Simulation summary

Within r²SCAN+rVV10, the reaction P-O + HCl → P-Cl + H-O of one molecule with one P-O bond in phosphosilicate glass with one P to eight Si (modelled as Si32P4O74) (at one 1.57 Å bond picked as typical, with the attacked P bonded to 4 O, and the leaving O to 1 P and 1 Si at an angle of 134° to the bond, with the molecule beside it, before it reacts) (remark: the glass is a bond-switching model) is found to have a Bader charge on the attacked P atom of 3.76 e, an AIM charge on the departing oxygen atom of -1.59 e, an atoms-in-molecules (AIM) net charge of the molecule's chlorine of -0.37 e and an AIM charge on the hydrogen atom being transferred of 0.37 e.